DFT results

CCSD(T)//ωB97X-D3(BJ) gives gaseous OsCl4 (name: osmium tetrachloride) (remark: not checked against measurements; a ground state's spin is unsure) a vertical IE of 9.82 eV, an adiabatic ionization energy of 9.05 eV, a vertical first electron affinity of 3.66 eV and an adiabatic EA of 4.14 eV.
ωB97M-V//ωB97X-D3(BJ) gives gaseous TaO(NH2)2 (name: diamidooxotantalum) (remark: not checked against measurements) a vertical IE of 7.58 eV, an adiabatic ionization energy of 7.13 eV, a vertical first electron affinity of 0.70 eV, an adiabatic EA of 0.77 eV and an anion VDE of 0.82 eV.
r²SCAN-D4//ωB97X-D3(BJ) predicts that gaseous In(allyl)3 (name: tris(allyl)indium) (remark: not checked against measurements) has a vertical IE of 7.29 eV, an adiabatic ionization energy of 6.81 eV, a vertical first electron affinity of 0.34 eV, an adiabatic EA of 1.21 eV and an anion VDE of 1.61 eV.
PBE0-D3(BJ)//ωB97X-D3(BJ) gives gaseous IrCp2 (name: bis(cyclopentadienyl)iridium) (remark: not checked against measurements) a vertical IE of 4.52 eV, an adiabatic ionization energy of 4.01 eV, an adiabatic EA of 0.43 eV and an anion VDE of 1.23 eV.
ωB97M-V//ωB97X-D3(BJ) predicts that gaseous AlMe2(SiCl3) (name: dimethyl(trichlorosilyl)aluminium) (remark: not checked against measurements) has a vertical IE of 9.46 eV, an adiabatic ionization energy (AIE) including structural rearrangement of the cation of 8.34 eV, a vertical first electron affinity of 0.36 eV, an adiabatic EA of 1.02 eV and an anion VDE of 1.83 eV.
r²SCAN-D4//ωB97X-D3(BJ) predicts that gaseous Sn(NCO)4 (name: tetrakis(isocyanato)tin) (remark: not checked against measurements) has a vertical IE of 10.39 eV, an adiabatic ionization energy of 10.50 eV, a vertical first electron affinity of 0.91 eV, an adiabatic EA of 2.72 eV and an anion VDE of 4.07 eV.
PBE0-D3(BJ)//ωB97X-D3(BJ) gives gaseous OsBr4 (name: osmium tetrabromide) (remark: not checked against measurements; a ground state's spin is unsure) a vertical IE of 8.61 eV, an adiabatic ionization energy of 8.58 eV, a vertical first electron affinity of 2.50 eV and an adiabatic EA of 3.51 eV.
PBE0-D3(BJ)//ωB97X-D3(BJ) predicts that gaseous As(SH)2 (name: bis(sulfanyl)arsenic) (remark: not checked against measurements) has a vertical IE of 7.56 eV, an adiabatic ionization energy of 7.43 eV, a vertical first electron affinity of 0.92 eV, an adiabatic EA of 1.68 eV and an anion VDE of 1.96 eV.
B2GP-PLYP-D3(BJ)//ωB97X-D3(BJ) gives gaseous InH2(NH3) (name: amminedihydridoindium) (remark: not checked against measurements) a vertical IE of 6.52 eV, an adiabatic ionization energy of 5.56 eV, a vertical first electron affinity of 0.25 eV, an adiabatic electron affinity (AEA) with the anion as a loose complex of fragments of 0.98 eV and a VDE of the anionic complex of weakly interacting fragments of 1.87 eV.
B2GP-PLYP-D3(BJ)//ωB97X-D3(BJ) predicts that gaseous PS2 (name: phosphorus disulfide) (remark: not checked against measurements) has a vertical IE of 9.44 eV, an adiabatic ionization energy (AIE) including structural rearrangement of the cation of 8.54 eV, a vertical first electron affinity of 2.49 eV, an adiabatic EA of 3.00 eV and an anion VDE of 3.24 eV.
ωB97M-V//ωB97X-D3(BJ) predicts that gaseous AlH(SiMe3) (name: hydrido(trimethylsilyl)aluminium) (remark: not checked against measurements) has a vertical IE of 6.65 eV, an adiabatic ionization energy of 5.87 eV, a vertical first electron affinity of 0.76 eV, an adiabatic EA of 1.29 eV and an anion VDE of 1.65 eV.
B2GP-PLYP-D3(BJ)//ωB97X-D3(BJ) gives gaseous HfCl2(OtBu) (name: (tert-butoxo)dichlorohafnium) (remark: not checked against measurements) a vertical IE of 7.16 eV, an adiabatic ionization energy of 6.87 eV, a vertical first electron affinity of 0.90 eV, an adiabatic EA of 0.93 eV and an anion VDE of 1.03 eV.
B2GP-PLYP-D3(BJ)//ωB97X-D3(BJ) gives gaseous Rh(acac)3 (name: tris(acetylacetonato)rhodium) (remark: not checked against measurements) a vertical IE of 7.91 eV, an adiabatic ionization energy of 7.57 eV, an adiabatic EA of 0.56 eV and an anion VDE of 2.06 eV.
B2GP-PLYP-D3(BJ)//ωB97X-D3(BJ) gives gaseous SiF2 (name: silicon difluoride) a vertical IE of 11.07 eV, an adiabatic ionization energy of 10.64 eV and an adiabatic EA of 0.27 eV.
B2GP-PLYP-D3(BJ)//ωB97X-D3(BJ) predicts that gaseous LuH2 (name: lutetium dihydride) (remark: not checked against measurements) has a vertical IE of 6.47 eV, an adiabatic ionization energy of 6.40 eV, a vertical first electron affinity of 0.76 eV, an adiabatic EA of 0.84 eV and an anion VDE of 0.92 eV.
PBE0-D3(BJ)//ωB97X-D3(BJ) gives gaseous AlCl2(dmae) (name: dichloro(2-dimethylaminoethoxo)aluminium) (remark: not checked against measurements) a vertical IE of 9.58 eV and an adiabatic ionization energy of 9.12 eV.
ωB97M-V//ωB97X-D3(BJ) gives gaseous XeF3 (name: xenon trifluoride) (remark: not checked against measurements; spin-contaminated) a vertical IE of 12.26 eV.
ωB97M-V//ωB97X-D3(BJ) predicts that gaseous CrBr3 (name: chromium tribromide) (remark: not checked against measurements; spin-contaminated) has a vertical IE of 10.13 eV.
ωB97M-V//ωB97X-D3(BJ) gives gaseous MoO(acac)2 (name: bis(acetylacetonato)oxomolybdenum) (remark: not checked against measurements; far from the other functionals) a vertical IE of 6.12 eV and an adiabatic ionization energy of 5.71 eV.
CCSD(T)//ωB97X-D3(BJ) gives gaseous In(OMe)3 (name: trimethoxoindium) (remark: not checked against measurements) a vertical IE of 10.06 eV, an adiabatic ionization energy of 9.09 eV, a vertical first electron affinity of 0.32 eV, an adiabatic EA of 1.50 eV and an anion VDE of 2.64 eV.
ωB97M-V//ωB97X-D3(BJ) predicts that gaseous Rh(O2CH) (name: (formato)rhodium) (remark: not checked against measurements) has a vertical IE of 8.93 eV, an adiabatic ionization energy of 8.37 eV and a vertical first electron affinity of 0.79 eV.
r²SCAN-D4//ωB97X-D3(BJ) gives gaseous Ga(OEt)2 (name: diethoxogallium) (remark: not checked against measurements) a vertical IE of 7.98 eV, an adiabatic ionization energy of 7.01 eV, a vertical first electron affinity of 1.46 eV, an adiabatic EA of 2.14 eV and an anion VDE of 2.58 eV.
PBE0-D3(BJ)//ωB97X-D3(BJ) predicts that gaseous Cu(acac)(CO) (name: (acetylacetonato)(carbonyl)copper) (remark: not checked against measurements) has a vertical IE of 8.26 eV and an adiabatic ionization energy of 7.91 eV.
PBE0-D3(BJ)//ωB97X-D3(BJ) predicts that gaseous WO2(NMe2) (name: (dimethylamido)dioxotungsten) (remark: not checked against measurements) has a vertical IE of 8.73 eV, an adiabatic ionization energy of 8.09 eV, a vertical first electron affinity of 1.48 eV, an adiabatic EA of 1.62 eV and an anion VDE of 1.71 eV.